compound & symmetry & case & theory & remark & substitution energy [eV] \\
\hline
Ba$_2$TiNbO$_6$ & Fm-3m & lead substituting for titanium (PbTi), 1 of 4 replaced & hybrid DFT (HSE06) & doubtful: it includes the strain energy of another functional's geometry & 6.6 \\
TiMo3S5Se3 & P3m1 & Te substituting for Se (site 3 of 3), 1 in 9 & rev-vdW-DF2 & - & 0.8 \\
B2 VRu & Pm-3m & molybdenum substituting for vanadium ($\mathrm{Mo_{V}}$), 1 of 16 replaced & PET-OMat-S (machine-learned potential) & - & 0.8 \\
YTi$_2$Co$_2$ & I4/mmm & iron substituting for cobalt (FeCo), 1 of 10 replaced & rMS-RPBEl & doubtful: it includes the strain energy of another functional's geometry & 0.6 \\
Y$_2$BiTe & R-3m & selenium substituting for tellurium (SeTe), 1 of 7 replaced & r²SCAN+rVV10 & - & -0.7 \\
BiAt & C2/m & Se substituting for Bi (3-fold site), 1 in 12 & PET-MAD-S 1.6+D3(BJ) (machine-learned potential) & - & -0.4 \\
CdZn2Se3 & P3m1 & Ga substituting for Zn (site 1 of 2), 1 in 8 & PET-OMat-S (machine-learned potential) & - & 0.8 \\
YHfB4 & P-3m1 & Ti substituting for Hf, 1 in 9 & hybrid DFT (HSE06) & doubtful: it includes the strain energy of another functional's geometry & 0.2 \\
Sc$_4$RhPd$_3$ & P4/mmm & indium substituting for palladium (InPd) (next to 6 Pd and 8 Sc), 1 of 12 replaced & hybrid DFT (HSE06) & - & 1.3 \\
famatinite Cu3SbS4 & I-42m & Cd substituting for Sb, 1 in 4 & DFT (r2SCAN) & - & -0.4 \\
Hf$_4$Co$_7$Si$_6$ & Im-3m & aluminum substituting for cobalt (AlCo) (6-fold site), 1 of 14 replaced & SevenNet-l3i5 (machine-learned potential) & - & 0.4 \\
V$_2$MoMn & P4/mmm & iron substituting for manganese ($\mathrm{Fe_{Mn}}$), 1 of 8 replaced & r²SCAN+rVV10 & - & 0.3 \\
Pt$_7$In$_3$ & P-1 & nickel substituting for platinum (NiPt) (site 1 of 4), 1 of 21 replaced & PET-OMat-S (machine-learned potential) & - & 0.4 \\
Mg$_2$RuH$_4$ & Cmcm & sodium substituting for magnesium (NaMg), 1 of 16 replaced & DFT (r2SCAN) & - & 1.5 \\
Ba$_2$SrSb$_2$ & P-3m1 & tin substituting for antimony (SnSb), 1 of 12 replaced & PET-MAD-S 1.6+D3(BJ) (machine-learned potential) & - & 1.7 \\
Cs$_3$PoSe & P-6 & antimony substituting for polonium (SbPo) (site 2 of 2), 1 of 6 replaced & optB86b-vdW & doubtful: it includes the strain energy of another functional's geometry & 2.1 \\